We ran GGA-PBEsol on cubic SrNd3Te4 in Pm-3m, No. 221 and found that its bulk modulus B0 is 58 GPa.